Simulation summary

[transition-state theory on HSE06-D3(BJ)//r2SCAN+rVV10 with a CCSD(T) cluster correction] Si(110), with one H on each top Si atom, etch step (*Si)(*SiH)2SiI + HI(g) → (*SiH)2SiI2 + *SiH (HI breaking the Si-Si back bond), 1.25 nm² cell (remark: r2SCAN+rVV10 missed its lab check on barriers): log10 of the rate of crossing the barrier in s⁻¹ (from the gas at 1 Torr, per free site, 25 °C) = -39.5, log10 of the rate of crossing the barrier in s⁻¹ (from the gas at 1 Torr, per free site, 250 °C) = -21.2, log10 of the rate of crossing the barrier in s⁻¹ (from the gas at 1 Torr, per free site, 600 °C) = -11.3, log10 of the rate constant of crossing the barrier in s⁻¹ (from the adsorbed state, 25 °C) = -33.3, log10 of the rate constant of crossing the barrier in s⁻¹ (from the adsorbed state, 250 °C) = -13.7
[r2SCAN+rVV10] clean AlAs(110), reaction Be (adatom) + Al (top layer) → Be (top layer) + Al (adatom) (incorporation of an adatom), 1.36 nm² cell (remark: charges from the smooth valence density): Bader charge of the Be atom (as an adatom) = 0.35 e, Bader charge of the Be atom (in the top layer) = 1.55 e
[LAK with a full core hole on r2SCAN geometries] reduced-density amorphous InGaZnO₄ (ρ = 4.75 g cm⁻³), O atom (neighbours Ga at 1.84 Å (which has 4 O), In at 2.09 Å (4 O), In at 2.14 Å (5 O); 2.75 Å from the defect) at an O vacancy (charge +2; the missing O was bonded to 2 In and 1 Ga; nearest metals In at 2.1 Å, In at 2.3 Å, Ga at 2.7 Å, Ga at 3.3 Å and Ga at 3.9 Å), spectrum broadened by 1 eV, photon energies calibrated using the experimental ZnO peak (remark: not checked against measurements; a learned potential made the glass): peak cross-section of the O K-edge absorption (1st of 4 peaks) = 0.83 Mb, peak cross-section of the O K-edge absorption (2nd of 4 peaks) = 0.75 Mb, peak cross-section of the O K-edge absorption (3rd of 4 peaks) = 0.79 Mb, peak cross-section of the O K-edge absorption (4th of 4 peaks) = 0.42 Mb
[HSE06 hybrid DFT] monoclinic HfO₂, vanadium substituting for Hf, charge -2, spin 3/2, about C1 symmetry, nucleus: Hf with 7 O at 2.01 to 2.27 Å, 3.11 Å from the atom with the most spin (remark: hardly checked against measurements for such a metal; the isotropic part lacks core polarization): principal ¹⁷⁷Hf hyperfine value (smallest in size) = 3.37 MHz, principal ¹⁷⁷Hf hyperfine value (middle in size) = 3.49 MHz, principal ¹⁷⁷Hf hyperfine value (largest in size) = 3.71 MHz
[rev-vdW-DF2] the reaction SiH2Cl2* → SiH2Cl* + Cl* on Ni-terminated δ-Ni2Si(100) (axes b < a < c) precovered with 2.9 PF3 per nm², 1.05 nm² cell (remark: not checked against measurements; the layer rearranges into a higher form than its reference, and a lower one may exist; it may split as it lands): reaction energy (each species adsorbed separately) = -0.55 eV
[RPBE//rev-vdW-DF2] an adlayer of OH on Al-terminated NiAl(100), 1.0 nm² cell (remark: not checked against measurements; the surface itself rearranges; at best metastable in rev-vdW-DF2): mean formation energy per adsorbate (18.1 per nm², against H2O(g) and H2(g)) = -0.71 eV
[RPBE on r2SCAN+rVV10 geometries] single Re atom on freestanding 1H-phase MoS₂ monolayer with both S atoms removed from each of two neighbouring columns (remark: the same calculation in r2SCAN+rVV10 missed its lab check; at its deepest site the atom has taken the place of one Mo, which it pushed off): binding energy (at its deepest site, against the free atom, positive if bound) = 4.88 eV, energy relative to an adatom on the pristine sheet (at its deepest site) = -3.91 eV
[DFT-LDA] polar Pca2₁ HfO₂ with cation-site fractions of 12.5% Al and 6.25% W, no applied stress, Hf₂₆Al₄W₂O₆₄ quasirandom supercell (one configuration), homogeneous reversal via polar-spacer layer interchange (remark: not checked against measurements): energy of the reversed state relative to the start, with the dopants left in place = -17.4 meV per formula unit, spontaneous polarization (half the charge switched along c) = 45.1 μC/cm²
[PBEsol on r2SCAN+rVV10 geometries] a free-standing (210) film of 8 cation layers cut from antipolar orthorhombic (Pbca) Hf0.5Zr0.5O2, indexed on a 10.0 × 5.2 × 5.1 Å cell, Hf and Zr in alternate planes, with 3 H2O taken up on each face per 73 Å² cell (remark: the same calculation in r2SCAN+rVV10 missed its lab check): surface energy (mean of both faces, relative to the crystal and free H2O at 0 K) = 0.46 J/m², energy change from the bare film (per H2O taken up, negative if favorable) = -1.720 eV
[DFT (PBEsol)] planar-constrained hexagonal h-GaN with 16.7% of the cations replaced by Ca and 16.7% by Ti, epitaxially strained to the (0001) plane of the wurtzite phase at +2% biaxial strain, single Ga₃₂Ca₈Ti₈N₄₈ SQS (remark: not checked against measurements): lattice constant a = 3.366 Å, lattice constant c = 4.750 Å
[PBEsol ΔSCF on r2SCAN+rVV10 geometries] bare anatase-phase TiO₂ (101) substrate, Cl atom (bonded to Hf) of intact adsorbed HfCl4, coverage = 0.86/nm2 (remark: its lab check passed, but had no case like this): core-level Cl 2p3/2 binding energy (from the vacuum level of the adsorbate-free surface, calibrated to one measured line) = 203.51 eV
[r2SCAN with half a core hole] amorphous In-Ga oxide (In:Ga = 1:5), O atom (neighbours Ga at 1.93 Å (which has 6 O), In at 2.04 Å (6 O), In at 2.13 Å (5 O)), defect-free, quenched sample 7, 1 eV broadening, energy scale calibrated to ZnO's measured peak (remark: such values missed their lab check; a learned potential made the glass): onset of the O K-edge absorption (where the cross-section reaches 0.25 Mb) = 531.19 eV, centroid of the O K-edge absorption (over 528 to 548 eV) = 538.98 eV, peak energy of the O K-edge absorption (1st of 3 peaks) = 532.6 eV, peak energy of the O K-edge absorption (2nd of 3 peaks) = 535.6 eV, peak energy of the O K-edge absorption (3rd of 3 peaks) = 540.5 eV
[B3LYP-D4/C-PCM] the aqueous cleavage of the Sc-N bond of ScF2(H2O)-NHSc(OH)2(H2O) (a cluster model of ScN) by HF with H3O⁺, 3 further explicit waters, etchant at 1 mol/L, its parts already together, a path on which the metal first binds the new group (remark: this method missed its lab check; the metal has fewer neighbors than in many solids, so may react far more easily than its film; the metal may hold too few waters; ωB97M-V's barriers on metals are below measured ones; forms with a further bridge, which can be much lower, were left out): Gibbs energy rise at 25 °C (between the two points that set ωB97M-V's barrier) = 51.6 kJ/mol
[r2SCAN meta-GGA] amorphous In-Ga-Zn oxide (In:Ga:Zn = 1:1:2), O atom (bonded to 2 In and 2 Zn; 3.10 Å from the defect) at an O vacancy holding one H (charge -1; as H on metal; the missing O was bonded to 2 In and 2 Zn; nearest metals Zn at 1.9 Å, In at 2.1 Å, Zn at 2.7 Å, In at 3.0 Å and Ga at 3.2 Å) (remark: such values missed their lab check; a learned potential made the glass; metals trap two of the electrons, and in HSE06 such forms are almost never as stable as charge +1; the sign means little, as η is near 1): quadrupole coupling C_Q of ¹⁷O = 1.81 MHz, field-gradient asymmetry η = 0.90
[r2SCAN meta-GGA] GaN, F substituting for N paired with Li substituting for Ga, charge 0, Cs symmetry, local vibrational mode: the 3rd highest of 6, mostly of atoms other than the defect's Li and F, in a phonon gap (remark: its lab check passed, but had no case like this): isotope shift of the harmonic wavenumber (⁶Li in place of ⁷Li at the defect's Li) = 1.5 cm-1
[transition-state theory on r2SCAN+rVV10] otherwise clean InP(110) surface, reaction AsH3(g) + Cl* → AsH2* + HCl(g) (exchange with a surface group; the molecule's H atom bonds to the surface group's Cl atom, and the rest of the molecule stays on the surface) at a surface In atom, H* on an P next to the site, 1.47 nm² cell (remark: not checked against measurements; the barrier may be largely the molecule's release from another site; the products lie above the transition state; the saddle may be that of another motion): log10 of the rate of crossing the barrier in s⁻¹ (from the gas at 1 Torr, per free site, 400 °C) = -0.4, log10 of the rate of crossing the barrier in s⁻¹ (from the gas at 1 Torr, per free site, 550 °C) = 0.3, log10 of the rate of crossing the barrier in s⁻¹ (from the gas at 1 Torr, per free site, 700 °C) = 0.8, log10 of the rate constant of crossing the barrier in s⁻¹ (from the adsorbed state, 400 °C) = 3.9, log10 of the rate constant of crossing the barrier in s⁻¹ (from the adsorbed state, 550 °C) = 5.6, log10 of the rate constant of crossing the barrier in s⁻¹ (from the adsorbed state, 700 °C) = 6.8
[rev-vdW-DF2] reaction 3 MoBr₄(g) + 13 SiCl₄(g) + 8 H₂(g) -> Mo₃Si(s) + 12 SiBrCl₃(g) + 16 HCl(g), per formula unit of Mo₃Si (remark: this method missed its lab check, putting depositions too far uphill): electronic reaction energy = 4.76 eV, reaction free energy with each gas at 1 bar (200 °C) = 1.50 eV, reaction free energy with each gas at 1 bar (300 °C) = 0.81 eV, reaction free energy with each gas at 1 bar (400 °C) = 0.12 eV
[r2SCAN+rVV10] amorphous MgSiO3, one Kr atom, at one cell's bottleneck, in a ring of 3 Mg, 3 Si and 6 O atoms, centred 1.19 Å from the nearest atom of the undisturbed glass, closest contact Kr to Mg 2.59 Å (remark: not checked against measurements; a learned potential made the glass; bonds of the glass change; a lower path may be missing): barrier to permeation (highest point of the easiest path through the glass, relative to the free gas) = 4.19 eV, barrier to diffusion (highest point of the easiest path through the glass, relative to the lowest site) = 3.85 eV, zero-point correction to the barrier to permeation = 0.02 eV
[LAK on r2SCAN geometries] amorphous In-Ga-Zn-O (In:Ga:Zn = 1:3:6), O atom (bonded to 1 In, 1 Ga and 1 Zn; to 1 In, 1 Ga and 2 Zn without the defect; 2.62 Å from the defect) at an O vacancy holding one H (charge -1; as H on metal; the missing O was bonded to 3 In and 1 Zn; nearest metals In at 2.1 Å, Zn at 2.3 Å, In at 2.4 Å, In at 2.4 Å and In at 3.1 Å) (remark: such values missed their lab check; a learned potential made the glass; it may ionize in a larger cell; metals trap two of the electrons, and in HSE06 such forms are almost never as stable as charge +1): quadrupole coupling C_Q of ¹⁷O = 3.53 MHz
[HISS] oxygen vacancy complexed with nitrogen in the vicinity of the interface of amorphous Al₂O₃ with bixbyite-type In₂O₃(001), z = 5.2 Å into amorphous Al₂O₃, with z = 0 at interface 1 (remark: one site in one model; shallow levels aren't counted; the passivant doesn't stay bonded at the defect; the defect moves or rebonds away from this site; includes a wider rearrangement of the stack; a more oxidized form may be more stable; its depth differs with its charge): stable charge with the Fermi level at the VBM of bixbyite In2O3 = 5 e
[r2SCAN meta-GGA] amorphous In-Ga-Zn-O (In:Ga:Zn = 1:3:2), O atom (bonded to 1 In, 1 Ga and 1 Zn; 3.22 Å from the defect) at an O vacancy (charge 0; the missing O was bonded to 2 In and 1 Ga; nearest metals In at 1.3 Å, In at 1.8 Å, Ga at 2.9 Å, Zn at 3.3 Å and Zn at 3.5 Å) (remark: not checked against measurements; a learned potential made the glass; with the core hole its sign may differ): initial-state O 1s binding-energy shift (relative to its element's mean in the defect-free film) = -0.53 eV, initial-state O 1s binding-energy shift (relative to the same atom without the defect) = 0.04 eV
[transition-state theory with Eckart tunneling on ωB97M-V//ωB97X-D3(BJ)] vapor-phase ligand metathesis of Al(CH₃)₂Cl with GeH₄ giving AlH(CH₃)Cl and GeH₃CH₃ (remark: not checked against measurements): log10 of the rate constant in cm³ molecule⁻¹ s⁻¹ (100 °C, high-pressure limit) = -31.6, log10 of the rate constant in cm³ molecule⁻¹ s⁻¹ (200 °C, high-pressure limit) = -27.8, log10 of the rate constant in cm³ molecule⁻¹ s⁻¹ (300 °C, high-pressure limit) = -25.3, log10 of the rate constant in cm³ molecule⁻¹ s⁻¹ (400 °C, high-pressure limit) = -23.6
[r2SCAN meta-GGA] amorphous In-Ga oxide (In:Ga = 3:1), In atom (bonded to 6 O; to 7 O without the defect; 2.64 Å from the defect) at interstitial H (charge -1; as a hydroxyl; nearest metals In at 2.5 Å, In at 2.6 Å, In at 2.8 Å, In at 3.0 Å and In at 3.3 Å) (remark: not checked against measurements; a learned potential made the glass; it may ionize in a larger cell; metals trap two of the electrons, and in HSE06 such forms are almost never as stable as charge +1; without the cell's charged background, about 0.2 eV higher per unit of positive charge; with the core hole its sign may differ): initial-state In 1s binding-energy shift (relative to its element's mean in the defect-free film) = 0.02 eV, initial-state In 1s binding-energy shift (relative to the same atom without the defect) = 0.13 eV
[HSE06 hybrid DFT] sinoite (Si₂N₂O), Sc substituting for Si, charge +1, spin 1, about C1 symmetry, nucleus: Si with 1 O at 1.61 Å and 3 N at 1.71 to 1.76 Å, 1.76 Å from the atom with the most spin: net spin on the atom (in its Voronoi cell) = 0.000 electrons, net s spin on the atom (in its PAW sphere) = -0.003 electrons, net p spin on the atom (in its PAW sphere) = -0.008 electrons, net d spin on the atom (in its PAW sphere) = 0.004 electrons